DFT results

Hf₂NbVO₈F₂ [Cm, No. 8], external pressure of 4 GPa by HSE06 -> calculated smallest direct gap 4.709 eV
Li₁₄P₂N₆O₃ [P-3, No. 147], under biaxial strain of -1.2% in the (0001) plane by r2SCAN -> calculated smallest direct gap 4.603 eV
KO [Cmce, No. 64], uniaxial [100] strain of +1.5%, laterally clamped by HSE06 -> calculated smallest direct gap 4.052 eV, hole mass (harmonic mean over directions) 4.056 m_e, energy relative to the unstrained cell 0.664 meV/atom, uniaxial stress, positive in tension 1.022 GPa
KLi₃S₂ [R-3m, No. 166] by HSE06 -> calculated smallest direct gap 4.477 eV
C₄H₃Cl₂NS [P2₁/c, No. 14], external pressure of 6 GPa by r2SCAN+D3(BJ) -> calculated smallest direct gap 2.826 eV
SnBr₂I₂ [C2/c, No. 15], external pressure of 1 GPa by r2SCAN+D3(BJ) -> calculated smallest direct gap 2.323 eV
C₁₄H₁₆Cl₂N₂O₆ [P-1, No. 2], +2.4% biaxial strain parallel to (100), zero out-of-plane strain by r2SCAN+D4 -> calculated smallest direct gap 1.663 eV
InGa₂AlSb₄ [I-4, No. 82] by TASK -> calculated smallest direct gap 1.178 eV